Calculated properties

We ran DD-PBE0 on HSE06 geometries on the calcium-manganese pair (Ca_Ga–Mn_Ga) in wurtzite gallium mononitride (P6₃mc) (charge 0, spin 3/2, about Cs symmetry, nucleus: Mn with 4 N at 1.77 to 1.93 Å, part of the defect and with the most spin) (remark: not checked against measurements) and found that its ⁵⁵Mn NQCC (eQV_zz/h) is 71.7 MHz.
When a substitutional manganese impurity at the zinc site in B4 zinc monoxide (charge 0, spin 5/2, about C3v symmetry, nucleus: Mn with 4 O at 2.03 to 2.04 Å, part of the defect and with the most spin) is calculated with HSE (remark: not checked against measurements), the ⁵⁵Mn NQCC (eQV_zz/h) is 4.39 MHz and the quadrupole asymmetry parameter is 0.00.